Relaxed structures from a DFT study of the aqueous oxidation of the Si-B bond of Si(OH)3-BH3⁻ (a cluster model of boron-doped silicon) by H2O2; 3 further explicit waters

They can include metastable forms and fragments. Learned potentials proposed many of the starting structures.

An intermediate (1 B, 14 H, 8 O and 1 Si atoms, charge -1, singlet), relaxed in B3LYP-D4 in a continuum of water:
24
pbc="F F F"
O 1.443 0.553 -2.157
Si 1.341 0.73 -0.449
O 1.195 -0.863 0.285
O 3.125 0.648 -0.337
B 1.023 2.395 0.633
O -0.565 0.642 -0.79
O -1.001 -0.271 -1.871
O -0.63 -2.363 -0.409
O -2.439 0.446 1.078
O -2.389 -2.196 1.463
H 2.349 0.417 -2.467
H 2.064 -1.25 0.467
H -1.346 -2.372 0.324
H 1.193 3.365 -0.123
H 1.878 2.44 1.534
H -0.105 2.471 1.135
H -0.212 -0.2 -2.459
H -2.145 0.993 1.822
H 0.201 -1.8 -0.028
H 3.428 1.149 0.432
H -1.713 0.536 0.39
H -3.253 -2.568 1.227
H -0.944 -1.696 -1.105
H -2.495 -1.204 1.405

An intermediate (1 B, 14 H, 8 O and 1 Si atoms, charge -1, singlet), relaxed in B3LYP-D4 in a continuum of water:
24
pbc="F F F"
O 2.394 0.315 -0.176
Si 0.659 0.607 -0.611
O 0.339 -1.008 0.185
O 0.98 0.279 -2.256
B 0.438 2.337 0.383
O -1.129 0.578 -1.089
O -1.545 -0.524 -1.973
O -1.905 -1.757 1.213
O -3.108 0.6 0.688
O 2.556 -1.748 1.454
H 2.771 1.137 0.168
H 1.066 -1.423 0.73
H -2.493 -0.967 1.08
H 1.422 3.047 0.122
H 0.473 2.045 1.588
H -0.603 2.953 0.135
H -0.77 -0.563 -2.571
H -3.944 0.583 0.199
H -0.572 -1.294 0.544
H 1.909 0.06 -2.416
H -2.394 0.682 -0.007
H 2.999 -2.506 1.043
H -2.312 -2.469 0.695
H 2.771 -0.965 0.874
